First-principles data

crystal	symmetry	theory	result
Rb₂UCl₄F₂	#12	r2SCAN+U shifted to the HSE06 gap	refractive index at 589 nm in a direction 50° from the a axis 1.60; RI at 589 nm (40° from the c axis) 1.67; refractive index at 589 nm for light polarized along b 1.68
RbGdP2S6	P-1	r2SCAN+rVV10 shifted to the HSE06 gap	refractive index at 589 nm for light polarized at 48° to b 2.22; refractive index at 589 nm in a direction 32° from the a axis 2.32; RI at 589 nm (38° from the c axis) 2.44
CsTmZnSe₃	#63	r2SCAN+rVV10 shifted to the HSE06 gap	refractive index along the a axis at 589 nm 2.45; refractive index at 589 nm for light polarized along b 2.32; refractive index along the c axis at 589 nm 2.46
SrLaTi₂O₆	#7	r2SCAN+U shifted to the HSE06 gap	refractive index at 589 nm normal to the ab plane 0.52; refractive index at 589 nm for light polarized along b 1.40; refractive index along the a axis at 589 nm 1.44
Bi₃InSe₆	#36	r2SCAN+rVV10 shifted to the HSE06 gap	refractive index along the a axis at 589 nm 5.31; refractive index at 589 nm for light polarized along b 5.29; refractive index along the c axis at 589 nm 4.67
LiAlSnO₄	#74	r2SCAN shifted to the HSE06 gap	refractive index along the a axis at 589 nm 1.76; refractive index at 589 nm for light polarized along b 1.81; refractive index along the c axis at 589 nm 1.80
Fr₃CoF₆	#2	r2SCAN+U shifted to the HSE06 gap	RI at 589 nm (52° from the c axis) 1.59; refractive index at 589 nm for light polarized at 36° to b 1.60; RI at 589 nm (40° from the c axis) 1.61
BiAuTe₂	#166	r2SCAN+rVV10 shifted to the HSE06 gap	real part of the refractive index at 589 nm with the electric field perpendicular to c 5.01; refractive index along the c axis at 589 nm 4.85
K₂MgB₄N₄H₂₀	#88	r2SCAN shifted to the HSE06 gap	real part of the refractive index at 589 nm with the electric field perpendicular to c 1.54; refractive index along the c axis at 589 nm 1.55
EuHCl	#129	r2SCAN shifted to the HSE06 gap	real part of the refractive index at 589 nm with the electric field perpendicular to c 2.20; refractive index along the c axis at 589 nm 2.08
Bi₃Se₄Br	#12	r2SCAN+rVV10 shifted to the HSE06 gap	refractive index at 589 nm in a direction 57° from the a axis 3.72; RI at 589 nm (32° from the c axis) 4.55; refractive index at 589 nm for light polarized along b 4.63
LiGeNbO₅	#62	r2SCAN shifted to the HSE06 gap	refractive index along the a axis at 589 nm 1.99; refractive index at 589 nm for light polarized along b 1.91; refractive index along the c axis at 589 nm 1.93